Calculated properties

[r2SCAN+rVV10] Sb₁.₇₅Cr₀.₂₅S₃ in P1, randomly mixed alloy (remark: The cell didn't keep the structure that is given, since its atoms moved up to 1.2 Å from their sites, so its values are those of a distorted form): V/N = 24.5 A^3/atom
[hybrid DFT (HSE06)] 4H-silicon carbide, B–P defect pair (B_{Si}–P_{Si}): total spin moment for q = 0 = 0 Bohr magnetons
[DFT (r2SCAN)] PdAuZn2 in P4/mmm, (110) surface, ending in PdAuZn2 over PdAuZn2: specific surface energy = 1.07 J m⁻²
[DFT (r2SCAN)] U₂N₂Se in P3̄m1, (101̄0) face, outermost layer a half-occupied layer of Se, subsurface UN: isotropic surface stress f (tensile positive) = -0.2 N/m
[r2SCAN+rVV10 with HSE06 band edges] CuAlSnSe₄ in I4̄, Sn antisite on the Cu site (Sn_{Cu}) (remark: further charges may be stable): number of unpaired electrons (q = +3) = 0.00, number of unpaired electrons (q = +2) = 1, number of unpaired electrons (q = +1) = 0.00
[r2SCAN+rVV10] K₆Na₃AlSb₄ in P6₃/mmc, (0001) face, outermost layer a half-occupied layer of K, subsurface Sb, from the bulk band edges: electron affinity = 1.53 eV
[DFT (r2SCAN)] Cu₆Ge in R3̄m, (101̄1) face, outermost layer Cu, subsurface Cu, Cu and Ge: isotropic surface stress f (tensile positive) = 0.8 N/m
[r2SCAN with HSE06 band edges] orthorhombic silver thiogallate, Ga antisite on the S site (Ga_{S}), Wyckoff position 4a (0.1, 0.14, 0.61) (remark: further charges may be stable): number of unpaired electrons (q = +3) = 0.00, number of unpaired electrons (q = +1) = 0.00, number of unpaired electrons (q = 0) = 1, number of unpaired electrons (q = -1) = 0.00